Computed values

DFT (r2SCAN) run on CsPrC2O6 [#2] finished: electron effective mass along an axis tilted 24 degrees from [111] = 1.8 m₀, electron effective mass along an axis tilted 6 degrees from [1−11] = 1.9 m₀, electron effective mass along an axis tilted 19 degrees from [10−1] = 2.9 m₀
hybrid DFT (HSE06) run on BiAgFr2I6 [#225] finished: computed minimum direct band gap = 2.37 eV, computed band gap including spin-orbit coupling = 1.11 eV, computed lowest direct bandgap including spin-orbit interaction = 1.74 eV
r2SCAN+rVV10 run on BiSnBa2As [#11] finished: average volume per atom = 39.3 Å³/atom
r2SCAN+rVV10 shifted to the HSE06 gap run on AuBaKS2 [#13] finished: index of refraction for c-polarized light (589 nm) = 2.09, b-axis refractive index at 589 nm = 2.26, refractive index n at 589 nm for polarisation normal to (100) = 2.37
DFT (r2SCAN) run on Ca4Cu5Si3 [Cm] finished: formation energy = -0.35 eV/atom
DFT (r2SCAN) run on ordered NbW2.5Mo2.5 [#12] finished: unscreened intraband plasma energy = 6.88 eV, lowest principal unscreened plasma frequency = 6.73 eV, energy of the lowest-lying plasmon = 10.85 eV, −Re(ε)/Im(ε) at a wavelength of 633 nm = 0.04, fraction of incident sunlight absorbed by an opaque specimen = 35 %, visible light transmittance of a 10 nm film = 17 %
DFT (r2SCAN) run on Mn5Hf2B4 [#69] finished: g(EF) = 0.46 per eV per atom
DFT (r2SCAN) run on Np3FeK2O12 [#12] finished: energy above the convex hull = 84 meV per atom, atomization energy per atom = 5.56 eV/atom, mass per unit volume = 5.59 g/cm^3, formation energy per atom including spin-orbit coupling = -2.635 eV/atom
hybrid DFT (HSE06) run on In2BiP [I-42d] finished: computed electronic band gap = 0.00 eV
DFT (r2SCAN) run on Sc2Re3Al [P63/mmc] finished: average Bader volume of Sc = 10.9 Å³, average Bader volume of Re = 24.2 Å³, average Bader volume of Al = 7.8 Å³
r2SCAN+rVV10 run on BaTe2 [#62] finished: hole effective mass along the b axis = 0.21 m₀, mh* along c = 0.88 m₀, hole effective mass along the a axis = 1.1 m₀
r2SCAN+rVV10 run on NbZr2S6 [#12] finished: average Bader volume of Zr = 12.2 Å³, average Bader volume of Nb = 12.4 Å³, average Bader volume of S = 26.3 Å³